Simulation summary

Ac₄N₂TeSeI₂ (space group Cm, no. 8) by r2SCAN+D3(BJ) -> E$_{form}$ -1.93 eV per atom